Ta₃TeI₇ (No. 186), Se_I center (site 2 of 3), 1/28 substitution / rVV10 / substitution energy E_sub: 0.18 eV
ScHfSb (P4/nmm), W substituting for Sc, 1 in 8 / BLYP (remark: doubtful: it includes the strain energy of another functional's geometry) / substitution energy E_sub: 2.87 eV
ScPd₅Te (No. 123), P_Te center, 1/4 substitution / r²SCAN-L (remark: doubtful: it includes the strain energy of another functional's geometry) / substitution energy E_sub: -0.32 eV
Pt₄AuSn (No. 11), Al_Pt center (next to 1 Au, 10 Pt and 1 Sn), 1/16 substitution / HSE06 / substitution energy E_sub: -2.28 eV